- the reaction N2H4* → NH2NH* + H* on Ir(111) precovered with 7.8 Cl per nm², 1.03 nm² cell: harmonic transition-state theory on optB88-vdW//rev-vdW-DF2 (remark: the same calculation in rev-vdW-DF2 missed its lab check on clean surfaces' barriers; the layer rearranges into a higher form than its reference, and a lower one may exist; the barrier may be too high, as the path starts above the reactants' lowest state; the search may have missed a lower arrangement of the layer) log10 of the forward rate constant in s⁻¹ at 200 °C -2.6, log10 of the forward rate constant in s⁻¹ at 300 °C 0.2, log10 of the forward rate constant in s⁻¹ at 400 °C 2.2
- the reaction CH3CH2CH2CH2* → CH3CH2CH2CH* + H* on Si-terminated TiSi(210) (axes b < c < a): harmonic transition-state theory on r²SCAN+rVV10//rev-vdW-DF2 (remark: the same calculation in rev-vdW-DF2 missed its lab check on barriers; the barrier may be too low, as DFT didn't follow the whole path) log10 of the forward rate constant in s⁻¹ at 200 °C 6.4, log10 of the forward rate constant in s⁻¹ at 300 °C 7.5, log10 of the forward rate constant in s⁻¹ at 400 °C 8.3, log10 kb (s⁻¹ per site, unit coverages) at 300 °C 4.6
- Al(CH3)2Cl* → Al(CH3)2* + Cl* on Al/Rh-terminated RhAl(110) with 5.9 Cl per nm² already adsorbed, 1.01 nm² cell: harmonic transition-state theory on RPBE//rev-vdW-DF2 (remark: the layer rearranges into a higher form than its reference, and a lower one may exist; an adsorbed state may be short-lived; only an estimate, as no saddle converged; may be too fast, as any rise to the separated fragments isn't counted; the reactant is unbound in this method, so this means little) log10 of the forward rate constant in s⁻¹ at 200 °C 6.7, log10 of the forward rate constant in s⁻¹ at 300 °C 7.9, log10 of the forward rate constant in s⁻¹ at 400 °C 8.7
- AlClI2* → AlClI* + I* on the Al-terminated NiAl(100) surface: harmonic transition-state theory on RPBE//rev-vdW-DF2 (remark: no saddle, as the path falls straight to the products) log10 of the forward rate constant in s⁻¹ at 200 °C 12.7, log10 of the forward rate constant in s⁻¹ at 300 °C 12.7, log10 of the forward rate constant in s⁻¹ at 400 °C 12.6, log10 kb (s⁻¹ per site, unit coverages) at 300 °C 10.2, base-10 logarithm of the reactive sticking coefficient at 300 °C 0.0
- reaction H2* → 2 H* on Al/Ir-terminated IrAl(110) precovered with 4.9 I per nm², 1.02 nm² cell: harmonic transition-state theory on RPBE//rev-vdW-DF2 (remark: it may split as it lands) log10 of the forward rate constant in s⁻¹ at 200 °C -2.6, log10 of the forward rate constant in s⁻¹ at 300 °C -0.4, log10 of the forward rate constant in s⁻¹ at 400 °C 1.2
- Langmuir–Hinshelwood step MoI4* + H* → MoI3* + HI* on H-precovered (14.8 H per nm²), Si-terminated Mo3Si(110), 1.35 nm² cell: harmonic transition-state theory on optB88-vdW//rev-vdW-DF2 (remark: the same calculation in rev-vdW-DF2 missed its lab check on clean surfaces' barriers; the layer rearranges into a higher form than its reference, and a lower one may exist; an adsorbed state may be short-lived; the barrier may be far too high, as the path may not begin at the reactant's lowest pose; only an estimate, as no saddle converged; may be too fast, as any rise to the separated fragments isn't counted) log10(kf/s⁻¹) at 200 °C, per site at unit coverages -12.2, log10(kf/s⁻¹) at 300 °C, per site at unit coverages -7.6, log10(kf/s⁻¹) at 400 °C, per site at unit coverages -4.4
- AlH3(N(CH3)3)(a) → AlH2(N(CH3)3)(a) + H(a) over Ru (0001) at a Cl precoverage of 5.9 per nm², 1.02 nm² cell: harmonic transition-state theory on rev-vdW-DF2 (remark: this method missed its lab check on clean surfaces' barriers; no saddle, as the path falls straight to the products; may be too fast, as any rise to the separated fragments isn't counted) log10 of the forward rate constant in s⁻¹ at 200 °C 12.3, log10 of the forward rate constant in s⁻¹ at 300 °C 12.2, log10 of the forward rate constant in s⁻¹ at 400 °C 12.2, log₁₀ of the reaction probability per gas-surface collision at 300 °C, without blocking by the layer 0.0
- reaction MoCp2* → Mo(Cp)* + (Cp)* on Mo/Si-terminated tetragonal MoSi2(110): harmonic transition-state theory on optB88-vdW//rev-vdW-DF2 (remark: the same calculation in rev-vdW-DF2 missed its lab check on barriers) log10 of the forward rate constant in s⁻¹ at 200 °C 6.8, log10 of the forward rate constant in s⁻¹ at 300 °C 8.0, log10 of the forward rate constant in s⁻¹ at 400 °C 8.8, log10 kb (s⁻¹ per site, unit coverages) at 300 °C 8.7
- N2H4(ads) → 2 NH2(ads) on Rh(111) with 11.9 preadsorbed F atoms per nm², 1.01 nm² cell: harmonic transition-state theory on rev-vdW-DF2 (remark: this method missed its lab check on clean surfaces' barriers) log10 of the forward rate constant in s⁻¹ at 200 °C -8.3, log10 of the forward rate constant in s⁻¹ at 300 °C -4.5, log10 of the forward rate constant in s⁻¹ at 400 °C -1.8
- reaction AlH3(N(CH3)3)* → AlH2(N(CH3)3)* + H* on Al-terminated RuAl(100) precovered with 5.6 Cl per nm², 1.07 nm² cell: harmonic transition-state theory on rev-vdW-DF2 (remark: this method missed its lab check on clean surfaces' barriers; the search may have missed a lower arrangement of the layer; may be too fast, as any rise to the separated fragments isn't counted) log10 of the forward rate constant in s⁻¹ at 200 °C 6.3, log10 of the forward rate constant in s⁻¹ at 300 °C 7.4, log10 of the forward rate constant in s⁻¹ at 400 °C 8.2
- elementary step Al(CH3)3* → Al(CH3)2* + CH3* on Mo(110) at an I precoverage of 5.3 nm⁻², 1.12 nm² cell: harmonic transition-state theory on optB88-vdW//rev-vdW-DF2 (remark: the same calculation in rev-vdW-DF2 missed its lab check on clean surfaces' barriers; getting through the layer probably has a higher barrier; DFT didn't follow the whole path; may be too fast, as any rise to the separated fragments isn't counted) log10 of the forward rate constant in s⁻¹ at 200 °C 6.2, log10 of the forward rate constant in s⁻¹ at 300 °C 6.7, log10 of the forward rate constant in s⁻¹ at 400 °C 7.1, log₁₀ of the reaction probability per gas-surface collision at 300 °C, without blocking by the layer -5.1
- dissociation of adsorbed 1,3-cyclohexadiene into adsorbed cyclo[CH2CHCHCHCHCH] and adsorbed H on Pt(111), chd: 1,3-cyclohexadiene: harmonic transition-state theory on RPBE//rev-vdW-DF2 log10 of the forward rate constant in s⁻¹ at 200 °C 5.5, log10 of the forward rate constant in s⁻¹ at 300 °C 6.8, log10 of the forward rate constant in s⁻¹ at 400 °C 7.7, log10 kb (s⁻¹ per site, unit coverages) at 300 °C 4.6, base-10 logarithm of the reactive sticking coefficient at 300 °C -5.8
- elementary step AlCl2I* → AlClI* + Cl* on the Al/Cu-terminated η2-CuAl(001) surface, with cell axes ordered b < c < a: harmonic transition-state theory on optB88-vdW//rev-vdW-DF2 (remark: the same calculation in rev-vdW-DF2 missed its lab check on barriers; the saddle is mainly another motion than the bond's breaking) log10 of the forward rate constant in s⁻¹ at 200 °C 9.0, log10 of the forward rate constant in s⁻¹ at 300 °C 9.8, log10 of the forward rate constant in s⁻¹ at 400 °C 10.3, log10 kb (s⁻¹ per site, unit coverages) at 300 °C 9.8, base-10 logarithm of the reactive sticking coefficient at 300 °C 0.0
- surface reaction W(C2H4)Cl5_ads → WCl5_ads + C2H4_ads over W(110): harmonic transition-state theory on RPBE//rev-vdW-DF2 (remark: the path may rise further; only an estimate, as no saddle converged) log10 of the forward rate constant in s⁻¹ at 200 °C 11.4, log10 of the forward rate constant in s⁻¹ at 300 °C 11.5, log10 of the forward rate constant in s⁻¹ at 400 °C 11.6, log10 kb (s⁻¹ per site, unit coverages) at 300 °C -13.1
- dissociation of adsorbed SiH into adsorbed H and Si on the Co/Si-terminated CoSi2(110) surface: harmonic transition-state theory on optB88-vdW//rev-vdW-DF2 (remark: the same calculation in rev-vdW-DF2 missed its lab check on barriers) log10 of the forward rate constant in s⁻¹ at 200 °C 7.8, log10 of the forward rate constant in s⁻¹ at 300 °C 8.8, log10 of the forward rate constant in s⁻¹ at 400 °C 9.5, log10 kb (s⁻¹ per site, unit coverages) at 300 °C 11.1
- the reaction Co(iPr-dad)2* → Co(CH3CH(CH3)NCHCNCH(CH3)CH3)(iPr-dad)* + H* on Co/Si-terminated CoSi(100) precovered with 3.8 I per nm², 1.56 nm² cell, iPr-dad: 1,4-diisopropyl-1,4-diazabutadiene: harmonic transition-state theory on rev-vdW-DF2 (remark: this method missed its lab check on clean surfaces' barriers; the search may have missed a lower arrangement of the layer; may be too fast, as any rise to the separated fragments isn't counted) log10 of the forward rate constant in s⁻¹ at 200 °C 5.5, log10 of the forward rate constant in s⁻¹ at 300 °C 6.9, log10 of the forward rate constant in s⁻¹ at 400 °C 7.9
- the reaction PtCl2(CO)2* + H* → PtCl(CO)2* + HCl* on Si-terminated PtSi(011) (axes b < a < c) precovered with 2.5 H per nm², 1.58 nm² cell: harmonic transition-state theory on rev-vdW-DF2 (remark: this method missed its lab check on clean surfaces' barriers; a pose with a barely broken bond is lower; an adsorbed state may be short-lived; it may split as it lands; the barrier may be too high, as the path starts above the reactants' lowest state; may be too fast, as any rise to the separated fragments isn't counted) log10(kf/s⁻¹) at 200 °C, per site at unit coverages 2.7, log10(kf/s⁻¹) at 300 °C, per site at unit coverages 4.5, log10(kf/s⁻¹) at 400 °C, per site at unit coverages 5.7
- reaction CH* → C* + H* on Al/Cu-terminated θ-CuAl2(101): harmonic transition-state theory on RPBE//rev-vdW-DF2 log10 of the forward rate constant in s⁻¹ at 200 °C -0.2, log10 of the forward rate constant in s⁻¹ at 300 °C 2.2, log10 of the forward rate constant in s⁻¹ at 400 °C 3.8
- cyclo[CCH2CHCHCH]_ads → cyclo[CCHCHCHCH]_ads + H_ads at the Hf/N-terminated HfN(100) surface: harmonic transition-state theory on rev-vdW-DF2 (remark: this method missed its lab check on barriers) log10 of the forward rate constant in s⁻¹ at 200 °C 6.2, log10 of the forward rate constant in s⁻¹ at 300 °C 7.4, log10 of the forward rate constant in s⁻¹ at 400 °C 8.3, log10 kb (s⁻¹ per site, unit coverages) at 300 °C -2.7
- SiCl3I* → SiCl3* + I* on the Si-terminated Mo5Si3(110) surface: harmonic transition-state theory on r²SCAN+rVV10//rev-vdW-DF2 (remark: the same calculation in rev-vdW-DF2 missed its lab check on barriers) log10 of the forward rate constant in s⁻¹ at 200 °C 9.1, log10 of the forward rate constant in s⁻¹ at 300 °C 9.7, log10 of the forward rate constant in s⁻¹ at 400 °C 10.2, log10 kb (s⁻¹ per site, unit coverages) at 300 °C -6.2, base-10 logarithm of the reactive sticking coefficient at 300 °C -1.6
- formation of 2 OH* from H2O* and O* on the Al-terminated (10-11) facet of Ni2Al3: harmonic transition-state theory on optB88-vdW//rev-vdW-DF2 (remark: the same calculation in rev-vdW-DF2 missed its lab check on barriers) log10(kf/s⁻¹) at 200 °C, per site at unit coverages 10.7, log10(kf/s⁻¹) at 300 °C, per site at unit coverages 10.9, log10(kf/s⁻¹) at 400 °C, per site at unit coverages 11.0, log10 kb (s⁻¹ per site, unit coverages) at 300 °C 4.7
- the reaction Ni(CO)* → Ni* + CO* on Ni-terminated δ-Ni2Si(100) (axes b < a < c) precovered with 5.7 CO per nm², 1.05 nm² cell: harmonic transition-state theory on RPBE//rev-vdW-DF2 (remark: the surface itself rearranges; no saddle, and the path may rise further; may be too fast, as any rise to the separated fragments isn't counted) log10 of the forward rate constant in s⁻¹ at 200 °C 2.5, log10 of the forward rate constant in s⁻¹ at 300 °C 4.2, log10 of the forward rate constant in s⁻¹ at 400 °C 5.3
- elementary step CH3CH2I* + * → C2H5* + I* on Cu(111): harmonic transition-state theory on optB88-vdW//rev-vdW-DF2 (remark: the same calculation in rev-vdW-DF2 missed its lab check on barriers; a structure isn't fully relaxed) log10 of the forward rate constant in s⁻¹ at 200 °C 10.3, log10 of the forward rate constant in s⁻¹ at 300 °C 10.9, log10 of the forward rate constant in s⁻¹ at 400 °C 11.3, log10 kb (s⁻¹ per site, unit coverages) at 300 °C 5.0, base-10 logarithm of the reactive sticking coefficient at 300 °C -0.1
- reaction Si3H8* → SiH3SiHSiH3* + H* on Si-terminated IrSi(011) (axes b < a < c) precovered with 2.5 CH2CHCH2 per nm², 1.57 nm² cell: harmonic transition-state theory on RPBE//rev-vdW-DF2 (remark: it may split as it lands; the layer rearranges into a higher form than its reference, and a lower one may exist; the reactant is unbound in this method, so this means little) log10 of the forward rate constant in s⁻¹ at 200 °C -5.1, log10 of the forward rate constant in s⁻¹ at 300 °C -2.2, log10 of the forward rate constant in s⁻¹ at 400 °C -0.1